OH-terminated amorphous HfO2 (6.7 OH nm⁻²), reaction [C2H5O]* + Hf(MeCp)2Me(OMe) → Me* + [C2H5O]Hf(MeCp)2(OMe) (Hf(MeCp)2Me(OMe) = methoxo(methyl)bis(methylcyclopentadienyl)hafnium) at a full inhibitor layer of ethanol (bound by EtOH + OH* → C2H5O* + H2O; 5.9 per nm²), less one molecule per cell,, 1.19 nm² surface unit cell by optB88-vdW//r²SCAN+rVV10 (remark: not checked against measurements; one patch of a glass that a learned potential made) -> energy of the adsorbed products relative to the separated reactants -0.97 eV, reaction energy between isolated reactants and isolated products 0.38 eV
bare tungsten(110), reaction Ru(EtCp)2 → C14H17Ru* + H* (by C-H scission; Ru(EtCp)2 = bis(ethylcyclopentadienyl)ruthenium) at a full inhibitor layer of butanethiol (bound by BuSH → C4H9S* + ½ H2; 6.1 per nm²), 1.48 nm² supercell, gas pressure 10 Pa by transition-state theory on r²SCAN+rVV10 (remark: not checked against measurements; from a constrained structure, not a true saddle; with estimated vibrations) -> activation energy for reaction out of the adsorbed state from the Arrhenius equation at 250 °C 5.56 eV, log10 A (s⁻¹), reaction from the adsorbed state, 250 °C 12.6, log10(k/s⁻¹) from the adsorbed state at 250 °C -40.9, lg of the reactive collision probability at the surface at 250 °C -55.9
TiN (100), bare, reaction [C4H7O2]* + Ru(tmm)(CO)3 → [C4H7O2]Ru(tmm)(CO)2* + CO (Ru(tmm)(CO)3 = tricarbonyl(trimethylenemethane)ruthenium) at a full inhibitor layer of butanoic acid (bound by nPrCOOH → C4H7O2* + ½ H2; 5.6 per nm²), less one molecule per cell,, 1.78 nm² surface unit cell by r²SCAN+rVV10 (remark: not checked against measurements; from a constrained structure, not a true saddle; its electronic state is in doubt) -> activation barrier relative to the adsorbed state 4.46 eV
OH-terminated amorphous SiO2 (4.1 OH nm⁻²), reaction O-H* + HfCl4 → O-HfCl3* + HCl at a full inhibitor layer of (tert-butyl)(dimethylamino)dimethylsilane (bound by SiMe2(tBu)(NMe2) + H* → SiC6H15* + C2H7N; 2.1 per nm²), less one molecule per cell,, 1.45 nm² supercell, gas pressure 10 Pa by transition-state theory on optB88-vdW//r²SCAN+rVV10 (remark: not checked against measurements; one patch of a glass that a learned potential made; the slab has a lower form; with estimated vibrations) -> log10(net TOF / s⁻¹) at 150 °C, without competing reactions 4.2, log10(net TOF / s⁻¹) at 250 °C, without competing reactions 4.1, log10(net TOF / s⁻¹) at 350 °C, without competing reactions 3.9
bare ruthenium(0001), (tert-butylimido)tris(dimethylamido)tantalum adsorbed on a full inhibitor layer of butanethiol (bound by BuSH → C4H9S* + ½ H2; 5.7 per nm²), 1.57 nm² supercell, gas pressure 10 Pa by transition-state theory on rev-vdW-DF2//r²SCAN+rVV10 (remark: not checked against measurements; with estimated vibrations) -> lg θeq for molecular adsorption at 250 °C, with no reactions considered -10.6